Calculations on Co1 Ni1 V10 [C2/m] with BEEF-vdW (remark: doubtful: the cell and its end members may not have kept one structure) yield an enthalpy of mixing ΔH_mix from the Cmmm end members V5Co and V5Ni of 2.057 meV/atom.

With LDA, we obtain for Hf3 Sb2 [R-3m] a density of states N(E) averaged over approximately EF ± 0.2 eV of 0.695 states/eV per atom.

With HSE06, we obtain for K2ScRuO6 [Amm2] (on the lattice of K2TiRuO6) a computed band gap Eg of 0.0 eV.

Calculations on As2 Cu1 Ga3 Te2 [P-4m2] with PBEsol yield a Voigt–Reuss–Hill shear modulus of 30.96 GPa, a VRH Young's modulus of 79.39 GPa, a stiffness matrix element C11 of 103.8 GPa, a stiffness matrix element C12 of 32.22 GPa, a stiffness matrix element C13 of 46.06 GPa and a stiffness matrix element C33 of 89.60 GPa.

Calculations on Hf2 S2 Se3 Te1 Zr1 [Cm] with rVV10 yield an enthalpy of mixing ΔH_mix from the C2/m end members Hf2ZrS2Se4 and Hf2ZrS2Te4 of 6.885 meV/atom.

Calculations on Hf1 Nb1 Se4 [P2/m] with HSE06+D3(BJ) (remark: without LO-TO splitting) yield an ω_max(Γ) of 291 1/cm.

Calculations on Ta2Nb2GeSi [P4mm] with PBEsol yield a volume of 16 Å3/atom.

Calculations on Al3 As2 Ga1 Sb2 [C2] with WC (remark: doubtful: it includes the strain energy of another functional's geometry) yield an enthalpy of mixing ΔH_mix from the I-42d end members Al2AsSb and Ga2AsSb of 2.463 meV/atom.

With HSE12s, we obtain for MnO2 [Pnnm] a net spin moment of 0.0 μB/atom.

With r2SCAN, we obtain for GaAl4AsSb4 [R3m] (-1.5% biaxial strain in the (0001) plane) a volume of 28 Å3/atom.

With HSE06, we obtain for Rh1 Ti1 Zn1 [C2/c] (remark: without LO-TO splitting) an ω_max(Γ) of 295 1/cm.

Calculations on yttrium fluoroselenide [P63/mmc] with r2SCAN (remark: without LO-TO splitting) yield an ω_max(Γ) of 341 1/cm.

With PBEsol, we obtain for Hg4 Mg2 S1 Se5 [Cm] a Voigt–Reuss–Hill shear modulus of 14.15 GPa, a VRH Young's modulus of 38.83 GPa, a highest Gamma-point phonon wavenumber of the calculated cell of 335.9 1/cm, an enthalpy of mixing ΔH_mix from the Cmc21 end members MgHg2S3 and MgHg2Se3 of -4.410 meV/atom, a Hill-averaged Poisson ratio of 0.372 and a longitudinal sound velocity vl (polycrystalline) of 3.272 km/s.

With TM, we obtain for Ag1 Au2 Y1 [P4/mmm] a density of states N(E) averaged over approximately EF ± 0.2 eV of 0.596 states/eV per atom and a mean magnitude of the group velocity on the Fermi surface of 5.906 10⁵ m/s.

With PBEsol, we obtain for B2 Pt1 Rh1 [I-4m2] (at 1.5 GPa) a lowest zone-center optical phonon frequency (negative if imaginary) of 118.1 1/cm.

Calculations on Ge1 Lu3 Se2 [Immm] (on the lattice of Sc3GeSe2) with r2SCAN yield a density of states N(E) averaged over approximately EF ± 0.2 eV of 0.226 states/eV per atom.

With PBEsol, we obtain for Ga1 Y2 Zn1 [P4/mmm] a heat of formation of -0.5 eV per atom.

With HSE06, we obtain for Ag1 Pd2 Sc1 [P4/mmm] a B0 of 135 GPa.

Calculations on TiSi2C3 [P3m1] (+1% biaxial strain in the (10-10) plane) with HLE17 yield a computed band gap Eg of 1.3 eV.

With PET-OMAD-S (machine-learned potential), we obtain for Ge4 Pb3 Sn5 [P3m1] a lowest zone-center optical phonon frequency (negative if imaginary) of 15.75 1/cm.

Calculations on silicon phosphide [R3m] with rev-vdW-DF2 yield a heat of formation of -0.1 eV per atom. Experimentally, SiP (Cmc21) has a formation enthalpy of -62 kJ/mol (298 K, relative to white phosphorus).

Calculations on SrMgSi3 [I-4m2] with AM05+SOC (remark: doubtful: it includes the strain energy of another functional's geometry) yield a heat of formation of -0.2 eV per atom.

Calculations on Ba1 Cu1 Ga1 Ni1 [R3m] with LDA yield a density of states N(E) averaged over approximately EF ± 0.2 eV of 0.698 states/eV per atom and a mean magnitude of the group velocity on the Fermi surface of 4.288 10⁵ m/s.

Calculations on scandium tantalate [I41md] (on the lattice of GaTaO4) with r2SCAN yield an avg. NN distance rNN of 1.935 angstrom and a mean Sc-site bond distance (CN = 6) of 2.027 angstrom.